DFT results

crystal  case  theory  Ti–H distance (bond formed in the reaction) [Å]  bond order (Mayer) of the Ti–H bond formed on going from reactants to products
gas-phase SiH$_3$N(CH$_3$)$_2$···TiCl$_4$ adduct formed prior to ligand exchange to SiH$_2$ClN(CH$_3$)$_2$ and TiHCl$_3$  2S+1 = 1  ωB97X-D3(BJ)  3.38  0.00